Calculated properties

Within PBE+D3(BJ), In2SeS [P21/m] is found to have a mean spacing of the layers of 4.114 Å.

ordered MgTe0.25Se0.75 [R3m] was studied in HSE06 hybrid DFT, where its calculated band gap equals 2.37 eV.

ZnCd3S4 [P-43m] was studied in DFT (PBEsol), where its density equals 4.760 g/cm³, its mean distance to the nearest neighbour equals 2.405 Å, its lattice constant a equals 5.700 Å, its mean distance from Cd to its 4 nearest neighbours equals 2.514 Å and its mean distance from Zn to its 4 nearest neighbours equals 2.340 Å.

The (110) surface of Hf1 Ni2 Sn2 Ti1 [Pmn21] (3.8 Å film) was studied in WC, where its ionization potential equals 4.15 eV.

Within DFT (PBEsol), the (11-20) surface of C2 Hf1 Si1 [P3m1] (10.0 Å film) is found to have an ionization potential of 3.80 eV.

Within DFT (PBEsol), a neutral vacant Mo site (Va_Mo) in cubic BaMoO3 (40-atom cell) is found to have a mean outward shift of the defect site's first shell of neighbours of 0.141 Å and a largest shift of a host atom of 0.141 Å.

Within DFT (PBEsol), Ge2 Se1 Sn1 Te2 [P3m1] is found to have a calculated band gap of 0.31 eV.

Within DFT-LDA, a freestanding sheet of Bi4 Sb2 Te9 [C2/m] (2 layers) is found to have an electron affinity of 4.75 eV.

Within r2SCAN meta-GGA, a neutral vacant Cd site (Va_Cd) (next to 3 S and 1 Se) in Cd3 S1 Se1 Te1 [P3m1] (24-atom cell, from the pure elements) is found to have a formation energy of 3.55 eV.

As substituting for Se in Cd3ZnSe4 [P-43m] (1 in 16) was studied in DFT (PBEsol), where its lattice constant a equals 5.968 Å, its mean distance from the doped site to its 4 nearest neighbours equals 2.526 Å and its change in volume per atom equals -0.263 %.

The (0001) surface of C40 TaSi2 (8.7 Å film) was studied in DFT (PBE) (remark: doubtful: it includes the strain energy of another functional's geometry), where its surface energy equals 2.38 J/m2.

The (111) surface of diamond-cubic Ge [Fd-3m] (10.0 Å film, hydrogen-capped) was studied in DFT (PBEsol), where its ionization potential equals 4.51 eV.